DFT results

## LaMnO3 [Pnma, No. 62], neutral Mn-on-La antisite defect (MnLa), 40-atom cell, from the pure elements
r²SCAN results
remark: doubtful
formation enthalpy: 5.4 eV

## IrPt2Al3 [I4/mmm, No. 139], neutral Al monovacancy (VAl) (next to 4 Al, 4 Ir and 4 Pt), 24-atom cell, from the pure elements
rev-vdW-DF2 results
remark: doubtful: it includes the strain energy of another functional's geometry
formation enthalpy: 1.8 eV

## NaICl2 [R-3m], neutral Cl vacancy, 28-atom cell, from the pure elements
MACE-MPA-0 (machine-learned potential) results
formation enthalpy: 1.4 eV

## Ti2TaNbC2 [P3m1, No. 156], neutral C monovacancy (VC) (next to 3 Nb and 3 Ta), 48-atom cell, from the pure elements
r2SCAN+SOC results
remark: doubtful: it includes the strain energy of another functional's geometry
formation enthalpy: 2.8 eV

## Ba3Ca [C2/m, No. 12], neutral Ba monovacancy (VBa) (site 1 of 3), 32-atom cell, Ba-rich
PBEsol results
formation enthalpy: 1.0 eV

## GaAl6P7 [R3, No. 146], neutral Cu in an interstitial position (Cu_i), 28-atom cell, from the pure elements
r2SCAN+rVV10 results
remark: doubtful: it includes the strain energy of another functional's geometry
formation enthalpy: 2.2 eV

## Zr5Rh2Pt [Fmmm, No. 69], neutral Rh monovacancy (VRh), 32-atom cell, from the pure elements
r2SCAN+SOC results
remark: doubtful: it includes the strain energy of another functional's geometry
formation enthalpy: 2.1 eV

## Sc2Pd5Au5 [C2/m, No. 12], neutral Au monovacancy (VAu) (next to 2 Au, 8 Pd and 2 Sc), 36-atom cell, from the pure elements
TM results
remark: doubtful: it includes the strain energy of another functional's geometry
formation enthalpy: 2.1 eV

## MgNiSi [P4/nmm, No. 129], neutral Mg self-interstitial (Mg_i), 48-atom cell, from the pure elements
MACE-MPA-0 (machine-learned potential) results
remark: doubtful: a label or description may not fit the structure that was computed
formation enthalpy: 1.0 eV

## NiRe2O8 [P-3m1, No. 164], neutral O monovacancy (VO) (1-fold site), 33-atom cell, from the pure elements
rVV10 results
formation enthalpy: 3.7 eV

## Cd3Zn2SSe4 [Cm, No. 8], neutral Se monovacancy (VSe) (next to 3 Cd and 1 Zn), 30-atom cell, from the pure elements
HSE06 results
remark: doubtful: it includes the strain energy of another functional's geometry
formation enthalpy: 2.7 eV

## body-centered tetragonal NbO2 [I41/a, No. 88], neutral Nb monovacancy (VNb) (site 2 of 2), 48-atom cell, O-rich
MACE-MPA-0 (machine-learned potential) results
formation enthalpy: -5.5 eV